Computed values

At the DFT (PBEsol) level, YFe2B2 (space group I4/mmm, no. 139) shows a largest atom-resolved magnetic moment of 0.65 Bohr magnetons, a μ0M of 0.00 T, an absolute spin polarisation at the Fermi level of 0.00 % and an energetic preference for ferromagnetism over the lowest-lying alternative ordering of -6 meV per magnetic atom. According to r2SCAN+rVV10, W2Au3P5 (space group R-3m, no. 166) has an average volume per atom of 17.0 Å3/atom. At the DFT (r2SCAN) level, LaThCo4B4 (space group F222, no. 22) shows a shear modulus G of 64 GPa and a Young modulus of 171 GPa. According to r2SCAN+U, andalusite-type Al2GeO5 has a density of 3.80 g/cm^3. According to r2SCAN+U, FrFe2Cl7 (space group C2/m, no. 12) has a density of 3.49 g/cm^3 and an energy relative to competing phases of 23 meV atom⁻¹. According to r2SCAN+rVV10, LiZrON (space group Cmcm, no. 63) has a calculated bandgap energy of 2.39 eV. According to DFT (r2SCAN), SrCaZr2N2S2F2 (space group Pmm2, no. 25) has a bulk modulus B0 of 94 GPa. At the r2SCAN+rVV10 level, Li2Mn2Te3 (space group P-3m1) shows a density of 4.45 g/cm^3, an energy relative to competing phases of 74 meV atom⁻¹ and a cohesive energy Ec of 3.28 eV atom⁻¹. According to DFT (PBEsol), MoCrC2 (space group Pmm2, no. 25) has a magnetization M of 0.00 μB/atom. At the r2SCAN+DMFT at 600 K with a fixed double counting, paramagnetic level, CrNiSi (space group Pnma) (double counting: fixed, bands: r2scan, kelvin: 600) shows a PM-state E_gap (DMFT) of 0.0 eV, a largest PM-state long-lived site magnetic moment along one axis calculated with DMFT of 2.10 Bohr magnetons and a largest instantaneous local magnetic moment along one axis from DMFT of 2.81 Bohr magnetons. At the DFT (r2SCAN) level, a (010) slab of Si3B10C (space group Cm, no. 8) shows an E_vac − E_VBM of 5.28 eV. According to r2SCAN+rVV10, Bi4O2(SO4)S3 (space group P-1, no. 2) has a formation enthalpy of -1.08 eV atom⁻¹. At the DFT (r2SCAN) level, trivanadium heptaoxide (space group P1, no. 1) shows an average volume per atom of 11.2 Å3/atom. At the DFT (r2SCAN) level, Ta4CuC (space group C2/m, no. 12) shows a formation enthalpy of -0.28 eV atom⁻¹. At the DFT (r2SCAN) level, Nb7B2 (space group P4/mbm, no. 127) shows an average volume per atom of 15.1 Å3/atom. According to DFT (r2SCAN), Mn8Ge (space group I4/mmm, no. 139) has an average volume per atom of 14.3 Å3/atom. At the r2SCAN+U level, CaLaW2O7 (space group C2/c, no. 15) shows an average volume per atom of 13.1 Å3/atom. According to DFT (r2SCAN), CoNi8Si2 (space group Immm, no. 71) (remark: the magnetic order is undecided) has a magnetization M of 0.00 μB/atom. At the hybrid DFT (HSE06) level, discandium trisulfide (space group Fddd, no. 70) shows a calculated lowest direct bandgap of 1.95 eV. Measurements on it find a band gap of 2.8 eV. According to DFT (r2SCAN), Ca2NiSi3 (space group Fmmm, no. 69) has a density of 3.11 g/cm^3, an energy relative to competing phases of 8 meV atom⁻¹, a cohesive energy Ec of 4.41 eV atom⁻¹ and a D(EF) of 0.37 per eV per atom. According to r2SCAN+rVV10, alpha-molybdic anhydride (space group Pnma, no. 62) has a formation enthalpy of -2.07 eV atom⁻¹. As measured, MoO3 (Pnma) has a formation enthalpy of -714 kJ/mol. At the r2SCAN+rVV10 level, Ta2VBi (space group P4/mmm, no. 123) (spin-unpolarized) shows an average volume per atom of 19.9 Å3/atom. At the DFT (r2SCAN) level, YInW2N6 (space group Pbcn, no. 60) shows a density of 7.36 g/cm^3, an energy relative to competing phases of 51 meV atom⁻¹ and a cohesive energy Ec of 5.84 eV atom⁻¹. According to DFT (PBEsol), CrMn3Ga2 (space group P4mm, no. 99) has a magnetization M of 0.00 μB/atom. According to DFT (r2SCAN), Mn3Zn (space group Pmmn, no. 59) has a bulk modulus B0 of 86 GPa. At the r2SCAN+U level, Fe2GaCrO6 (space group Cm, no. 8) shows a shear modulus G of 70 GPa and a Young modulus of 185 GPa. According to PBEsol+DMFT at 600 K with a fixed double counting, FePdAl2 (space group Fm-3m) (double counting: fixed, bands: pbesol, kelvin: 600) has a DMFT magnetic-ion character of the band-edge states (lesser of the two edge values, 0 if there is no gap or a broad band defines it) of 0.00 %. At the r2SCAN+rVV10 level, Fe2CuAuP2 (space group Cm, no. 8) shows an average volume per atom of 12.7 Å3/atom. According to DFT (r2SCAN), sodium indate (space group R-3m, no. 166) has a bulk modulus B0 of 105 GPa. According to r2SCAN+rVV10, NbCo2CdP3 (space group Pm, no. 6) has an average volume per atom of 14.2 Å3/atom. According to r2SCAN+rVV10, Nb2SeO6 (space group P21, no. 4) has a density of 4.79 g/cm^3, an energy relative to competing phases of 24 meV atom⁻¹ and a cohesive energy Ec of 6.09 eV atom⁻¹. According to r2SCAN+rVV10, Pr2Cd3Sb4 (space group P-3m1, no. 164) has a formation enthalpy of -0.64 eV atom⁻¹.